[GGA-PBEsol] Sr6Cu2AuBi3 in Immm, No. 71: volume per atom = 30 Å^3/atom
[rev-vdW-DF2] PtTeClF in P-1, No. 2 (remark: doubtful): CBM effective mass = 0.49 m_e
[HSE] K3ZnF6 in P-1, No. 2, (001) biaxial strain, ε = +3% (remark: doubtful: a missing or small moment may come from starting with too little spin, or none): computed E_gap = 0.0 eV
[GGA-PBEsol] CaTi2Ir2 in I4/mmm, No. 139, at a pressure of 2.5 GPa: near-Fermi-level density of states (DOS, window half-width ≈ 0.2 eV) = 0.803 states/eV per atom
[r²SCAN] orthorhombic tungsten(VI) oxide in Pbcn, No. 60, at a pressure of 12 GPa (remark: without LO-TO splitting): highest Γ-point phonon frequency = 1102 cm-1
[r²SCAN] Ga4P3As in P3m1, +1% biaxial strain in the (11-20) plane: static dielectric constant = 12
[HSE] SnHgS2 in P3m1, No. 156 (remark: doubtful: it relaxed to a cell whose proportions differ from the given one's by over 8%): computed E_gap = 0.5 eV
[r²SCAN] Ti4InC2S in P-6m2: volume per atom = 14 Å^3/atom
[HSE12s] SrMgTiPt2 in I-4m2, No. 119 (remark: without LO-TO splitting): highest Γ-point phonon frequency = 316 cm-1
[r²SCAN] Yb6NbO12 in R-3, on the lattice of Y6NbO12: average nearest-neighbor distance = 2.123 Å, mean Yb-site bond distance (CN = 7) = 2.332 Å
[r2SCAN+D3(BJ)] NbVMo2Se8 in Pmm2: density ρ = 6.448 g/cm^3, average nearest-neighbor distance = 2.522 Å, lattice parameter along the a axis = 3.346 Å, unit-cell edge length b = 12.79 Å, c lattice constant = 5.823 Å, mean V-site bond distance (CN = 6) = 2.497 Å
[PET-OMAD-S (machine-learned potential)] IrCuZn4 in P4/mmm, No. 123 (remark: without LO-TO splitting): highest Γ-point phonon frequency = 213 cm-1